Computed values

Si2GeC (P-4m2, tetragonal) was studied in rSCAN (remark: doubtful: the cell and its end members may not have kept one structure), where its ΔH_mix relative to SiGe (F-43m) and SiC (F-43m) equals 460.2 meV/atom.